Calculated properties

PET-MAD-S 1.6 (machine-learned potential) predicts that TaMo6 [I4/mmm] has a shear modulus (VRH average) of 100.3 GPa, a VRH Young's modulus of 253.2 GPa, a second-order elastic constant C11 of 321.6 GPa, a second-order elastic constant C12 of 105.5 GPa, a second-order elastic constant C13 of 105.3 GPa and a second-order elastic constant C33 of 318.5 GPa. DFT (PBEsol) predicts that MgTiTe2 [P63/mmc] has a shear modulus (VRH average) of 35.53 GPa, a VRH Young's modulus of 90.60 GPa, a second-order elastic constant C11 of 102.0 GPa, a second-order elastic constant C12 of 39.61 GPa, a second-order elastic constant C13 of 51.63 GPa and a second-order elastic constant C33 of 119.2 GPa.